Simulation summary

Compound, Symmetry, System, Theory, Remark, Computed electronic band gap [eV]
TlPrCdSe3, Cmcm, -, DFT (PBEsol), -, 0.00
MnAt2, C2/m, -, HSE06+D3(BJ), -, 2.78
SrCaBi4O8, Cm, -, r2SCAN meta-GGA, -, 2.99
C6H8N2O3, C2/c, -, rVV10, -, 3.03
ZnPb4Se5, R-3m, -, HSE06 hybrid DFT, -, 0.56
Sr3Pb3N2Bi2, P-3m1, at 2 GPa, HSE06 hybrid DFT, doubtful: the gap is so narrow that the bands may be crossed or inverted, 0.14
VCo2Ga, Pm-3m, -, PBEsol+DMFT, -, 0.00
C14H24Si2, C2/m, -, mTASK, -, 6.04
BaAgSn6, P4/mmm, -, HSE06 hybrid DFT, -, 0.00
MoRh6Ga, P4/mmm, "uniaxial strain ∥ [100]: +2.4%, transverse dimensions constant", r2SCAN meta-GGA, -, 0.00
KFeF6, R-3, on the lattice of KOsF6, DD-r²SCANH, -, 5.15
Au2SiSe3, Cmc2_1, -, revPBE0, -, 2.88
Sr2SnAs2, Immm, -, DFT (PBEsol), -, 0.00
C20H16Br2, P-1, (001) plane strained biaxially by -0.8%, DSH, -, 5.58
C9Fe3O9Te2, P-1, at 1.5 GPa, HSE06 hybrid DFT, -, 2.52
Be3HgS4, P-43m, -, r2SCAN meta-GGA, -, 2.71
CaZrO3, P4/mbm, -, DFT-LDA, -, 3.18
Ag2ZnSiS2Te2, Pm, -, DFT (PBEsol), -, 0.00
CuCoSnSe4, Imma, (001) plane strained biaxially by +3%, PBEsol+DMFT, -, 0.00
LiLa2AgO2Se2, P-4m2, on the lattice of LiLa2AgO2S2, HSE06 hybrid DFT, -, 3.24
Ta2IrAl5, C2/m, -, r²SCAN+D3(BJ)-ATM, -, 0.00
C2N2Se3, Pnma, at 3 GPa, DD-r²SCANH, -, 3.35
CsMnSb, P4/nmm, keeping the RbMnSb lattice, SCAN, -, 0.83
Mg2Sb2O7, P-1, -, M11-L, -, 2.54